Formula & Space group & System & Method & Density of states within about 0.4 eV of the Fermi level [states/eV per atom] & Spin polarisation near the Fermi level [%] & Net spin moment of the cell [μB] & Largest spin moment on one atom [μB] \\
\hline
tetragonal palladium chromium oxide (PdCrO4) & I41md, tetragonal & vanadium incorporated on the Cr sublattice, substituted fraction x = 1/4 & DFT (PBEsol) & 0.436 & 42.70 & 6.612 & 1.676 \\